Calculated properties

| compound | system | method | result |
|---|---|---|---|
| gaseous ZrCl(OH)3 | - | PBE0-D3(BJ) | Zr-Cl bond length (central atom to ligand) 2.382 angstrom; Zr-O bond length (central atom to ligand) 1.912 angstrom; partial charge on the central Zr from IAO population analysis 1.61 e; Q_Bader of the central Zr 2.63 e |
| gaseous ZrCl2⁻ | doublet, anion of: zirconium dichloride | ωB97X-D3(BJ) | center-to-ligand Zr-Cl separation 2.417 angstrom; angle Cl-Zr-Cl 180 ° |